Calculations on interstitial Fe in wurtzite GaN (space group P63mc) (charge +3, spin 5/2, about C3v symmetry, nucleus: N with 4 Ga at 1.96 to 2.02 Å, 2.53 Å from the atom with the most spin, mean of 3 alike) with HSE06 yield a ¹⁴N isotropic hyperfine coupling constant of 2.64 MHz, an axial part b of the ¹⁴N hyperfine interaction (A∥ = a_iso + 2b) of 1.04 MHz, a ¹⁴N quadrupole coupling constant e²qQ/h of -0.83 MHz, a η of 0.17, a Voronoi spin population of the atom of 0.075 electrons and a s-orbital spin population in the atom's PAW sphere of 0.005 electrons. With r²SCAN on HSE06 geometries, we obtain for a vacancy of Si in β-Si3N4 (space group P63/m) (charge -3, spin 1/2, about Cs symmetry, nucleus: N with 2 Si at 1.66 Å, 2.64 Å from the atom with the most spin) (remark: in a test radical the isotropic part was over 25% off the all-electron value) a ¹⁴N isotropic hyperfine coupling constant of 43.7 MHz and an axial part b of the ¹⁴N hyperfine interaction (A∥ = a_iso + 2b) of 7.19 MHz. With DD-PBE0 on HSE06 geometries, we obtain for the N interstitial (N_{i}) in 4H-SiC (4H polytype, charge +2, spin 1/2, about Cs symmetry, nucleus: N with 1 C at 1.27 Å and 2 Si at 1.84 Å, part of the defect and with the most spin) a ¹⁴N isotropic hyperfine coupling constant of 16.9 MHz, an axial part b of the ¹⁴N hyperfine interaction (A∥ = a_iso + 2b) of 25.4 MHz, a ¹⁴N quadrupole coupling constant e²qQ/h of 1.82 MHz and a Voronoi spin population of the atom of 0.444 electrons. With DD-PBE0 on HSE06 geometries, we obtain for a vacant N site (Va_{N}) in sinoite (Si2N2O) (charge 0, spin 1/2, about C1 symmetry, nucleus: N with 3 Si at 1.71 to 1.72 Å, 4.67 Å from the atom with the most spin) (remark: a lower, rearranged state exists; the state is in doubt) a ¹⁴N isotropic hyperfine coupling constant of 13.3 MHz, an axial part b of the ¹⁴N hyperfine interaction (A∥ = a_iso + 2b) of 2.73 MHz, a ¹⁴N quadrupole coupling constant e²qQ/h of -1.86 MHz and a Voronoi spin population of the atom of 0.051 electrons. With PBEsol on HSE06 geometries, we obtain for N on the O site (N_{O}) in HfO2 (hafnium oxide) (space group Pca21) (charge +2, spin 1/2, on the O site with 3 Hf at a mean 2.10 Å, about C1 symmetry, nucleus: N with 1 O at 1.39 Å and 2 Hf at 2.10 to 2.20 Å, part of the defect and with the most spin) (remark: the electron may be partly the host's own) a ¹⁴N isotropic hyperfine coupling constant of 18.6 MHz, an axial part b of the ¹⁴N hyperfine interaction (A∥ = a_iso + 2b) of 34.8 MHz, a ¹⁴N quadrupole coupling constant e²qQ/h of -6.59 MHz and a Voronoi spin population of the atom of 0.682 electrons. Calculations on C on the N site (C_{N}) in h-BN (at the measured lattice, charge 0, spin 1/2, about D3h symmetry, nucleus: N with 3 B at 1.44 to 1.45 Å, 4.35 Å from the atom with the most spin, mean of 3 alike) with PBEsol on HSE06 geometries yield a ¹⁴N isotropic hyperfine coupling constant of 0.28 MHz, an axial part b of the ¹⁴N hyperfine interaction (A∥ = a_iso + 2b) of 0.58 MHz, a ¹⁴N quadrupole coupling constant e²qQ/h of -0.03 MHz and a Voronoi spin population of the atom of 0.011 electrons. Calculations on As on the N site (As_{N}) in 2H-AlN (charge +2, spin 1, about Cs symmetry, nucleus: N with 4 Al at 1.84 to 1.90 Å, 3.28 Å from the atom with the most spin, mean of 2 alike) with DD-PBE0 on HSE06 geometries yield a ¹⁴N isotropic hyperfine coupling constant of 2.25 MHz, an axial part b of the ¹⁴N hyperfine interaction (A∥ = a_iso + 2b) of 1.49 MHz, a ¹⁴N quadrupole coupling constant e²qQ/h of -0.23 MHz and a Voronoi spin population of the atom of 0.052 electrons. Calculations on N on a lattice site (N_{Si}) in diamond cubic Si (space group Fd-3m) (charge 0, spin 1/2, about C3v symmetry, nucleus: N with 3 Si at 1.84 Å, part of the defect, 3.14 Å from the atom with the most spin) with DD-PBE0 on HSE06 geometries yield a ¹⁴N isotropic hyperfine coupling constant of 36.9 MHz, an axial part b of the ¹⁴N hyperfine interaction (A∥ = a_iso + 2b) of 1.95 MHz, a ¹⁴N quadrupole coupling constant e²qQ/h of -2.93 MHz and a Voronoi spin population of the atom of 0.069 electrons.